L10 TiAl(101) / 7.2 O atoms per nm² / L10 TiAl(101) junction, bottom-up layer sequence, 0° between close-packed rows, leads aligned with one another; r²SCAN + Landauer transport (remark: this method missed its lab check on sharp joins of pure metals; an idealized interface; may not be converged; its magnetic state is unsure); mean electron reflection probability (incident from the lower TiAl) 61.2 %; mean electron reflection probability (incident from the upper TiAl) 61.5 %